Computed values

| Crystal | Case | Method | Remark | Result |
|---|---|---|---|---|
| gaseous Ga(OiPr) | name: isopropoxogallium | PBE0-D3(BJ)//ωB97X-D3(BJ) | not checked against measurements | vertical ionization energy 8.87 eV; adiabatic ionization energy 8.65 eV |
| substitutional chlorine impurity (Cl_O) in amorphous In-Ga-Zn-O of composition In:Ga:Zn = 3:2:1 | - | DFT-r2SCAN | a learned potential made the glass; not checked against measurements; some of its traps are shallow in r2SCAN, and may ionise in a larger cell | standard deviation over sites of the transition level (+1/-1) 0.35 eV |
| a-InGaZnO (In:Ga:Zn = 1:3:6) | Zn atom (bonded to 4 O; 2.89 Å from the defect) at interstitial H (charge -1; as a hydroxyl; nearest metals Zn at 2.3 Å, Zn at 2.4 Å, Ga at 2.4 Å, Zn at 2.7 Å and Zn at 2.9 Å) | DFT-r2SCAN | such values missed their lab check; a learned potential made the glass; metals trap two of the electrons, and in HSE06 such forms are almost never as stable as charge +1 | quadrupole coupling C_Q of ⁶⁷Zn 17.4 MHz; field-gradient asymmetry η 0.71 |
| bare Ru(0001) | surface Ru atom (bonded to H and 9 Ru, and to B of the adsorbate; level with the adsorbate-free surface's top heavy atom; one of 3 alike) beside intact adsorbed BH3, coverage 0.99 per nm² | r2SCAN+rVV10 | - | bond length Ru-H 1.83 Å; shortest bond length Ru-Ru 2.60 Å; longest bond length Ru-Ru 2.81 Å; bond length Ru-B (to the adsorbate) 2.13 Å |
| bare (110) face of molybdenum | reaction Ti(NMe2)4 → C8H23N4Ti* + H* (by C-H scission; Ti(NMe2)4 = tetrakis(dimethylamido)titanium), supercell area 1.12 nm², p$_{gas}$ = 10 Pa | transition-state theory on rev-vdW-DF2//r2SCAN+rVV10 | this method missed its lab check on sticking probabilities | Arrhenius activation energy of the reaction from the adsorbed state (250 °C) 0.28 eV; log10 of the rate constant of the reaction from the adsorbed state in s⁻¹ (250 °C) 10.4; log10 of the reverse rate constant in s⁻¹ (250 °C) 0.9; log10 of the reaction probability per collision (250 °C) 0.0 |
| a free-standing (101) film of 8 cation layers cut from polar orthorhombic (Pca21) Hf0.5Zr0.5O2 | polar axis c, Hf and Zr in alternate planes, with 2 × (O replaced by 2 F) on each face per 37 Å² cell | LDA on r2SCAN+rVV10 geometries | not checked against measurements | energy of the crystal that it was cut from relative to the bulk monoclinic (P21/c) phase 43.3 meV per cation |
| amorphous HfO$_{2}$ with 6.7 OH/nm² | reaction C3H9Si* + H2O → C3H10OSi + H* at a full inhibitor layer of (dimethylamino)trimethylsilane (bound by SiMe3(NMe2) + H* → SiC3H9* + C2H7N; 2.5 per nm²), A = 1.19 nm² per cell | ωB97M-V//r2SCAN+rVV10 | r2SCAN+rVV10 missed its lab check on layers' densities and losses; a higher saddle may lie on the way; one patch of a glass that a learned potential made | activation barrier (from the adsorbed state) 2.02 eV; transition-state energy (relative to the separated reactants) 0.99 eV |
| corundum (Al$_{2}$O$_{3}$) | tungsten dopant on an aluminum site (W$_{Al}$), most stable geometry for each charge state | DFT-HSE06 | the supercell may bias an open shell's anisotropy; not checked against measurements | change in formation energy at a hydrostatic volume change of -1.5% (charge 0) 237 meV; change in formation energy at a hydrostatic volume change of +1.5% (charge 0) -228 meV; change in formation energy at -2% biaxial strain in the (001) plane (charge 0) 519 meV; change in formation energy at +2% biaxial strain in the (001) plane (charge 0) -519 meV; change in formation energy at -1% strain under uniaxial stress along [100] in the most favourable orientation (charge 0) 91 meV; change in formation energy at +1% strain under uniaxial stress along [100] in the most favourable orientation (charge 0) -92 meV |
| diamond cubic Si | substitutional thallium (Tl$_{Si}$), charge 0, spin 1/2, about C3v symmetry, nucleus: Si with 4 Si at 2.35 to 2.36 Å, 3.71 Å from the atom with the most spin, mean of 3 alike | DFT-HSE06 | probably depends on the cell's size | net spin on the atom (in its Voronoi cell) 0.032 electrons; net s spin on the atom (in its PAW sphere) 0.001 electrons; net p spin on the atom (in its PAW sphere) 0.014 electrons; net d spin on the atom (in its PAW sphere) 0.001 electrons |
| an isolated pair of neutral Si and Sb atoms | lowest electronic state found, classical scattering by the repulsive part of the potential, by centre-of-mass energy | scalar-relativistic LDA | not checked against measurements; the basis may hold a barely bound electron too tightly | momentum-transfer cross section (at 3000 eV) 0.588 Å² |
| Ce-doped polar orthorhombic Hf$_{0.5}$Zr$_{0.5}$O$_{2}$ (Pca2₁) with Ce on 12.5% of cation sites | zero external stress, random alloy modelled by one Hf$_{14}$Zr$_{14}$Ce$_{4}$O$_{64}$ SQS | r2SCAN+rVV10 | - | effective coordination number of Ce 6.7; mean bond length of Ce 2.269 Å; effective coordination number of Hf 6.8; mean bond length of Hf 2.137 Å; effective coordination number of Zr 6.7; mean bond length of Zr 2.149 Å |
| amorphous SiBCN with 8% H (modelled as Si28B24N54C8H10) | reaction B-N + H2O → B-OH + H-N of one molecule with one B-N bond, at one 1.49 Å bond picked as typical, with the attacked B bonded to 2 N and 1 C, and the leaving N to 1 B and 2 Si at angles of 104° and 129° to the bond | r2SCAN+rVV10 | this method missed its lab check on reaction energies; the glass is a bond-switching model; this glass's gap and easiest reactions may be those of defects | free energy of reaction (each gas at 1 bar, 25 °C) -0.22 eV; free energy of reaction (each gas at 1 bar, 400 °C) 0.41 eV; free energy of reaction (each gas at 1 bar, 900 °C) 1.20 eV |